Crystal	Method	Remark	Standard deviation over sites of the occupied Kohn-Sham defect level, charge -1, hydroxyl beside two trapped electrons [eV]
interstitial H in amorphous In-Sn-Zn oxide (In:Sn:Zn = 3:1:2)	HSE06	a learned potential made the glass; not checked against measurements; leaves out levels buried in the valence band; some of its traps are shallow in r2SCAN, and may ionise in a larger cell	0.31